Computed values

rev-vdW-DF2 gives the band of the Mo-O stretch of OH bonded to Mo (one mode per cell) at the reacting site before the step O-MoCl3(OH)* + H2O → O-MoCl2(OH)2* + HCl (earlier: MoCl5 binds at O-H and loses Cl as HCl, then H2O replaces the grafted group's Cl with OH, releasing HCl) on hydroxylated α-cristobalite SiO2(101) (single silanols, 4.9 OH/nm²) (cell covering 1.6 square nanometres) a mean length of the stretching bonds of 1.871 Å.
rev-vdW-DF2 gives the band of the C-C stretch of CH3 bonded to C (mixed with the N-C stretch of CH2 bonded to C and N; Si-N stretch of NH bonded to Hf and Si; the lower in wavenumber of 2 such; 2 modes per cell) at the reacting site after the step N-H* + Hf(NEtMe)4 → N-Hf(NEtMe)3* + HNEtMe on β-Si3N4(0001) covered with NH2 (6.0 nm⁻²) and NH (6.0 nm⁻²) (cell covering 1.5 square nanometres) (remark: the product may have lower forms) a mean length of the stretching bonds of 1.534 Å.